Computed values

With transition-state theory on HSE06-D3(BJ)//r²SCAN+rVV10, we obtain for the reaction B2H6 → B2H5* + H* (opening one of the surface's Si-Si bonds) on Si(100)-(2×1) with two H per dimer, one on each dimer atom (1.18 nm² cell, gas at 10 Pa) (remark: r2SCAN+rVV10 missed its lab check on sticking probabilities; a lower path may exist; with estimated vibrations) a log10 of the rate constant from the adsorbed state in s⁻¹ at 250 °C of -16.2.
With transition-state theory on ωB97M-V//r²SCAN+rVV10, we obtain for the reaction CF3C2H4SH → C3H4F3S* + H* (by S-H scission) on amorphous HfO2 with 6.7 OH per nm² (1.19 nm² cell, gas at 10 Pa) (remark: r2SCAN+rVV10 missed its lab check on sticking probabilities; one patch of a glass that a learned potential made; with estimated vibrations) a log10 of the rate constant from the adsorbed state in s⁻¹ at 250 °C of 11.7.